| Compound | Space group | Case | Functional | Near-Fermi-level density of states (DOS, window half-width ≈ 0.4 eV) [states/eV per atom] | Spin polarisation of the electronic states near the Fermi level [%] | M_tot per cell [μ_B] | Highest spin moment of any atom [μ_B] |
|---|---|---|---|---|---|---|---|
| ZrTaCo4 | F-43m | Hf_Zr, sublattice concentration 1/4 | GAM | 1.529 | -29.14 | 16.95 | 1.344 |